DFT results

r2SCAN ΔSCF on r2SCAN+rVV10 geometries gives a Hf atom (bonded to 4 I, and to N of the surface) of intact adsorbed HfI4 on β-Si3N4(0001) with 6.0 NH2 and 6.0 NH per nm² (coverage 0.67 per nm²) (remark: its lab check passed, but had no case like this; its calibration, in a metal, may not carry over; less sure, as electrons probably drifted into a level that the hole pulls down; less sure for a transition metal in a compound) a BE(Hf 4f7/2) relative to E$_{vac}$ of the surface prior to adsorption (single-line experimental calibration) of 21.13 eV. harmonic transition-state theory on r2SCAN+rVV10//rev-vdW-DF2 gives the reaction WF5* + AlH3F* → WHF5* + AlH2F* on W(110) (remark: the same calculation in rev-vdW-DF2 missed its lab check on barriers; only an estimate, as no saddle converged; further bonds break past the saddle) a log10 of the forward rate constant in s⁻¹ at 200 °C, per site at unit coverages of 2.2, a log10 of the forward rate constant in s⁻¹ at 300 °C, per site at unit coverages of 4.1, a log10 of the forward rate constant in s⁻¹ at 400 °C, per site at unit coverages of 5.4 and a log10 of the site-normalized backward rate constant in s⁻¹ at unit coverages, 300 °C of 12.7. r2SCAN+rVV10 predicts that the reaction SiH4(g) → SiH3* + H* (dissociative adsorption) at the two atoms of one dimer (bare As and bare As) on c(4×4)β reconstruction of clean GaAs(001) (site: central dimer of a block, cell area: 1.28 nm²) (remark: other bonds change too) has a zero-point energy correction to the reaction energy from the separated reactants to the product of 0.03 eV. rev-vdW-DF2 predicts that SiClI2 adsorbed on Si-terminated tetragonal WSi2(112) has a q$_{Bader}$(ads) of -0.26 e, a work function shift on adsorption at 1 adsorbate per 1.24 nm² of 0.29 eV and a highest harmonic vibrational frequency of the adsorbate of 511 1/cm. r2SCAN+rVV10 gives the coincidence interface of Rh(111) with bcc Ta(110) (matched at 6:5 surface cells, rotated by 19.5°, Ta strained by -0.4% and -2.4%) (remark: the same calculation in r2SCAN missed its lab check; an idealized interface) a W$_{adh}$ of 6.09 J m-2. r2SCAN+rVV10//rev-vdW-DF2 gives CH$_{3}$NH$_{2}$/Mo(111) (remark: the same calculation in rev-vdW-DF2 missed its lab check) an energy of adsorption (negative = exothermic) of -1.38 eV and a ΔE$_{f}$ (vs. CH$_{4}$(g), NH$_{3}$(g), H$_{2}$(g)) of -0.23 eV. rev-vdW-DF2 predicts that chlorine transfer to the surface (SiCl$_{2}$* → SiCl* + Cl*) on Si-terminated CoSi$_{2}$(111) with an initial Si adatom density of 16.1 nm⁻² (slab cell with a surface area of 1.12 nm²) has a stretched Cl-Si bond length in the TS geometry (bond breaking) of 2.58 Å, an abs(ν$_{imag}$) at the TS, rigid slab of 122 1/cm, a q$_{Bader}$(ads) at the TS of -0.46 e and a ZPE(TS) − ZPE(reactant state) of -0.02 eV. r2SCAN+rVV10 gives CF$_{2}$ on Ru(0001) precovered with 0.25 ML O in hcp sites, (2×2) cell (undissociated, 0.99 molecules/nm²) (remark: not checked against measurements; a lower site may have been missed; at best metastable, as a reacted form is lower in r2SCAN+rVV10) an adsorption energy, defined as E(adsorbate/surface) − E(surface) − E(free adsorbate) of -2.83 eV.